Simulation summary

dhcp lanthanum metal (0001) [P6₃/mmc] by r²SCAN+rVV10 => surface energy γ 0.9 J m⁻²
Y₂₇SiB₅₃ [P-6m2] by DFT-r2SCAN => mean atomic volume 12 Å^3/atom